Computed values

Compound	Symmetry	Case	Theory	Remark	E_f [eV]
Si4GeC3	P-43m, no. 215	neutral germanium-on-silicon antisite (GeSi), 32-site supercell, all Δμ = 0 relative to the elemental phases	SCAN	doubtful: it includes the strain energy of another functional's geometry	0.79
MgCdZn2O4	P3m1	neutral H interstitial, 32-atom cell, from the pure elements	PET-OMat-S (machine-learned potential)	-	0.32
SiGe5	I-4m2, no. 119	neutral germanium vacancy (VGe) (site 3 of 3), germanium-rich, 30 atoms/cell	GGA-PBEsol	-	2.86
delafossite AgAlO2	R-3m, no. 166	neutral silver vacancy (VAg), 28-site supercell, all Δμ = 0 relative to the elemental phases	SevenNet-l3i5 (machine-learned potential)	-	0.65